First-principles data

Formula; Case; Method; Remark; Result
OH-terminated anatase TiO₂(001) (4.7 terminal OH nm⁻²); "surface O atom (bonded to H and 2 Ti; 1.1 Å below the adsorbate-free surface's top heavy atom) beside reacted MoF6 (split into F5MoO (with O from the slab, on Ti) and F (on Ti)), coverage 0.78 per nm²"; PBEsol ΔSCF on r2SCAN+rVV10 geometries; "its lab check passed, but had no case like this; the real surface's full reconstruction is left out; other products may be lower"; "O 1s XPS peak position on a binding-energy scale zeroed at the adsorbate-free surface's vacuum level and calibrated with one measured line 537.11 eV; oxygen 1s core-electron binding energy shift (ΔCEBE) from the same level in the substrate 1.42 eV"
α-cristobalite SiO2(101) with 4.9 single silanols per nm²; "surface O atom (bonded to H, and to F of the adsorbate; accepting an H bond from O, donating an H bond to O; 1.0 Å above the adsorbate-free surface's top heavy atom) beside reacted F2 (split into F (on Si) and FHO (with OH from the slab, with no bond to the surface)), coverage 0.61 per nm²"; r2SCAN ΔSCF on r2SCAN+rVV10 geometries; "its lab check passed, but had no case like this; other products may be lower; less sure, as electrons probably drifted into a level that the hole pulls down"; "O 1s XPS peak position on a binding-energy scale zeroed at the adsorbate-free surface's vacuum level and calibrated with one measured line 540.74 eV; oxygen 1s core-electron binding energy shift (ΔCEBE) from the same level in the substrate 2.77 eV; final-state (screening) contribution to the O 1s binding energy shift from the substrate line 0.68 eV"
fluorinated bixbyite Y₂O₃(111) with a surface F density of 9.3 × 10¹⁴ cm⁻²; "surface O atom (bonded to 3 Y; 0.3 Å below the surface's top heavy atom)"; HSE06 ΔSCF on r2SCAN+rVV10 geometries; "its lab check passed, but had no case like this; one of several forms of this termination"; "EB(O 1s) (E_vac = 0, calibrated to one experimental line) 533.69 eV; oxygen 1s core-electron binding energy shift (ΔCEBE) from the same level in the substrate -0.10 eV"
H-capped Si(111) with H bonded 1:1 to the top-layer Si atoms; "O atom (in C2H5O2; bonded to C, and to Si of the surface) of reacted acetic acid (turned into C2H5O2 (with H from the slab, on Si)), coverage 0.87 per nm²"; PBEsol ΔSCF on r2SCAN+rVV10 geometries; other products may be lower; O 1s XPS peak position on a binding-energy scale zeroed at the adsorbate-free surface's vacuum level and calibrated with one measured line 536.46 eV
Ru(0001), with a quarter layer of O in hcp hollows (2×2); "O atom (in C8H10O2Ru; bonded to C, and to Ru of the surface; one of 2 alike) of the adsorbed product of the step Ru(dmbd)(CO)3 → Ru(dmbd)(CO)2* + CO* (dmbd = 2,3-dimethylbutadiene), coverage 0.99 per nm²"; r2SCAN ΔSCF on r2SCAN+rVV10 geometries; "its lab check passed, but had no case like this; the product may have lower forms"; O 1s XPS peak position on a Fermi-referenced binding-energy scale calibrated with one measured line 531.02 eV
hydroxylated MgO(111) surface with 13.1 bridging OH groups per nm²; O atom (bonded to O and 3 Mg of the surface) of reacted atomic O (turned into HO2 (with OH from the slab, on Mg)), coverage 1.09 per nm²; PBEsol ΔSCF on r2SCAN+rVV10 geometries; "other products may be lower; less sure, as electrons probably drifted into a level that the hole pulls down"; "O 1s XPS peak position on a binding-energy scale zeroed at the adsorbate-free surface's vacuum level and calibrated with one measured line 534.97 eV; oxygen 1s core-electron binding energy shift (ΔCEBE) from the same level in the substrate 2.61 eV"
bare TiN(100); "O atom (bonded to C; one of 2 alike) of intact adsorbed CoCp(CO)2, coverage 0.86 per nm²"; PBEsol ΔSCF on r2SCAN+rVV10 geometries; "its lab check passed, but had no case like this; partly dissociated, with a bond stretched by over 18%"; O 1s XPS peak position on a Fermi-referenced binding-energy scale calibrated with one measured line 532.26 eV
bare Mo(110); "O atom (in C4H10AlO; bonded to C and Al, and to 2 Mo of the surface) of reacted AlMe2(OiPr) (split into C4H10AlO (on Mo) and CH3 (on Mo)), coverage 0.89 per nm²"; PBEsol ΔSCF on r2SCAN+rVV10 geometries; "its lab check passed, but had no case like this; other products may be lower"; O 1s XPS peak position on a Fermi-referenced binding-energy scale calibrated with one measured line 532.25 eV
pristine monoclinic ZrO₂(-111); "surface O atom (bonded to 3 Zr, and to Hf of the adsorbate; 0.4 Å below the adsorbate-free surface's top heavy atom) beside intact adsorbed Hf(NEtMe)4, coverage 0.75 per nm²"; HSE06 ΔSCF on r2SCAN+rVV10 geometries; its lab check passed, but had no case like this; "O 1s XPS peak position on a binding-energy scale zeroed at the adsorbate-free surface's vacuum level and calibrated with one measured line 534.97 eV; oxygen 1s core-electron binding energy shift (ΔCEBE) from the same level in the substrate -0.21 eV"
amorphous Al2O3 between TiN(001) electrodes with 5.2 more O per nm²; "O atom (bonded to 4 Al at 1.79 to 2.16 Å; 3.9 Å into the amorphous Al2O3 from the electrode's outer plane) in a stack"; PBEsol ΔSCF on r2SCAN geometries; "atoms' shifts narrowly missed their lab check; one small model of the interface; the stack has a lower, rebuilt form; the oxide's binding energies are probably too high"; Fermi-level-referenced O 1s binding energy (calibrated with one measured line) 531.80 eV
hydroxylated monoclinic HfO₂ (-111) facet with 2.3 terminal OH and 2.3 μ-OH groups per nm²; O atom (bonded to C, and to Hf of the surface) of intact adsorbed tBuCOOH, coverage 0.76 per nm²; HSE06 ΔSCF on r2SCAN+rVV10 geometries; "its lab check passed, but had no case like this; at best metastable, as a reacted form is lower"; "O 1s XPS peak position on a binding-energy scale zeroed at the adsorbate-free surface's vacuum level and calibrated with one measured line 537.25 eV; oxygen 1s core-electron binding energy shift (ΔCEBE) from the same level in the substrate 2.06 eV"
hydroxylated (0001) slab of wurtzite ZnO (bridging OH: 5.6 nm⁻²); "surface O atom (bonded to H and 2 Zn; donating an H bond to O; 0.1 Å above the adsorbate-free surface's top heavy atom) beside the adsorbed product of the step O-H* + Hf(NMe2)4 → O-Hf(NMe2)3* + HNMe2, coverage 0.92 per nm²"; HSE06 ΔSCF on r2SCAN+rVV10 geometries; "its lab check passed, but had no case like this; the slab has an unscreened polarization field; the slab's own field lowers the top's lines by roughly 0.2 eV against the substrate's; the product may have lower forms"; "O 1s XPS peak position on a binding-energy scale zeroed at the adsorbate-free surface's vacuum level and calibrated with one measured line 533.60 eV; oxygen 1s core-electron binding energy shift (ΔCEBE) from the same level in the substrate 0.49 eV"
bare Rh(111) slab; O atom (bonded to C, and to 2 Rh of the surface) of intact adsorbed HCHO, coverage 1.01 per nm²; r2SCAN ΔSCF on r2SCAN+rVV10 geometries; -; O 1s XPS peak position on a Fermi-referenced binding-energy scale calibrated with one measured line 530.46 eV
a-Al₂O₃ between two W(110) contacts (6.2 extra O/nm²); mean line of the regular O atoms 3 to 5.5 Å from the metal in the amorphous Al2O3 in a stack; PBEsol ΔSCF on r2SCAN geometries; "one small model of the interface; the stack has a lower, rebuilt form; the oxide's binding energies are probably too high"; Fermi-level-referenced O 1s binding energy (calibrated with one measured line) 532.11 eV
gaseous dicarbonyl(cyclopentadienyl)cobalt (CoCp(CO)2); "O atom (bonded to C; one of 2 alike), isolated molecule"; r2SCAN ΔSCF on r2SCAN+rVV10 geometries; -; "EB(O 1s) (E_vac = 0, calibrated to one experimental line) 539.02 eV; ΔBE(O 1s) vs. gas-phase H₂O (reference O bonded to 2 H) -0.88 eV; initial-state term of ΔEB(O 1s) relative to O attached to 2 H in H₂O gas 1.57 eV; core-hole screening part of the O 1s CLS relative to O coordinated to 2 H in an isolated H₂O molecule -2.45 eV"
a-Al₂O₃ (7.2 OH/nm²); "O atom (in CH2O; bonded to C, and to Al of the surface) of reacted HCHO (turned into CH3O2 (with OH from the slab, on Al)), coverage 0.90 per nm²"; r2SCAN ΔSCF on r2SCAN+rVV10 geometries; "one small patch, and a learned potential made the glass; the surface is metastable, as it has a lower form; other products may be lower"; "O 1s XPS peak position on a binding-energy scale zeroed at the adsorbate-free surface's vacuum level and calibrated with one measured line 536.35 eV; oxygen 1s core-electron binding energy shift (ΔCEBE) from the same level in the substrate 0.32 eV; O 1s core-level shift excluding final-state screening, relative to the same line of the substrate -0.34 eV; final-state (screening) contribution to the O 1s binding energy shift from the substrate line 0.66 eV"